Calculated properties

bixbyite indium sesquioxide (space group Ia3̄), C–H defect pair (C_{O}–Hᵢ), charge 0, spin 1/2, about C1 symmetry, nucleus: In with 5 O at 2.12 to 2.22 Å, 1 H at 2.21 Å and 1 C at 2.48 Å, 2.48 Å from the atom with the most spin; DD-PBE0 on HSE06 geometries (remark: this charge is never the stable one; the isotropic part lacks core polarization); A_iso(¹¹⁵In) 32.2 MHz; anisotropic ¹¹⁵In hyperfine interaction constant b (A∥ = a + 2b) 23.4 MHz
zinc-blende InP (space group F-43m), Si on In's site next to a vacancy of P, charge +1, spin 1/2, about Cs symmetry, nucleus: In with 4 P at 2.54 to 2.61 Å, 4.03 Å from the atom with the most spin, mean of 2 alike; r2SCAN on HSE06 geometries (remark: the isotropic part lacks core polarization; in a test radical the isotropic part was over 25% off the all-electron value); A_iso(¹¹⁵In) 173 MHz; anisotropic ¹¹⁵In hyperfine interaction constant b (A∥ = a + 2b) 14.7 MHz